At the r²SCAN level, interstitial B at the Si core of the basal 30° Shockley partial in SiC (space group P63mc) (4H polytype, Burgers vector 1/3⟨1-100⟩, line along ⟨11-20⟩, glide plane (0001), core structure: glide set, with its core atoms paired along the line, one defect per 12.3 Å of line) shows a distance from B to its nearest atom (at the core, charge +1) of 1.42 Å, a Löwdin charge of B (at the core, charge +1) of 0.21 e, a distance of its best site from the core's centre (charge +1) of 2.9 Å and an excess Voronoi volume of its best site in the clean core (charge +1) of 5.1 %.
According to r²SCAN, 90° Shockley partial dislocation with an B interstitial in Ge (space group Fd-3m, cubic) (Burgers vector 1/6⟨112⟩, line along ⟨110⟩, glide plane (111), core structure: glide set, with the double-period reconstruction, one defect per 16.1 Å of line) has a distance from B to its nearest atom (at the core, charge -1) of 2.01 Å, a Löwdin charge of B (at the core, charge -1) of -0.38 e, a distance of its best site from the core's centre (charge -1) of 1.2 Å and an excess Voronoi volume of its best site in the clean core (charge -1) of 2.2 %.